Computed values

r2SCAN on HSE06 geometries gives Al on Si's site next to Si on C's site in 4H-SiC in P63mc (4H polytype, charge 0, spin 1/2, on the quasi-cubic site of C and the quasi-cubic site of Si, about C3v symmetry, nucleus: Si with 3 Si at 2.16 to 2.17 Å and 1 Al at 2.36 Å, part of the defect and with the most spin) a net spin on the atom (in its Voronoi cell) of 0.399 electrons. PBEsol on HSE06 geometries predicts that Mg on Hf's site next to interstitial Cu in monoclinic HfO2 in P21/c (charge 0, spin 1/2, about C1 symmetry, nucleus: Hf with 7 O at 2.00 to 2.28 Å, 3.77 Å from the atom with the most spin) has a net spin on the atom (in its Voronoi cell) of 0.004 electrons.